Compound	Case	Functional	Remark	log10 of the rate constant in s⁻¹ from the adsorbed state at 800 °C	log10 of the rate constant in s⁻¹ from the adsorbed state at 1000 °C
clean silicon (001) surface with a 2×1 reconstruction	reaction Si2H6(g) → SiH3* + SiH3* (dissociative adsorption; the two halves go to the two atoms of one dimer) at whichever two nearby dimer atoms give the lowest path (bare Si and bare Si), 2.36 nm² surface cell	transition-state theory on r2SCAN+rVV10	this method missed its lab check on barriers; a lower path may exist	9.5	10.0